DFT results

r2SCAN+rVV10 run on ZrO2 in the monoclinic P21/c phase with Ce on 6.25% of cation sites, the dopants occupying adjacent cation planes in turn, planes perpendicular to the polar-phase b axis, stress-free, Zr30Ce2O64 cell (remark: not checked against measurements) finished: orientationally averaged ε∞ = 5.02
ωB97M-V//ωB97X-D3(BJ) run on gaseous WMe4, name: tetramethyltungsten finished: 2S+1 (ground state) = 3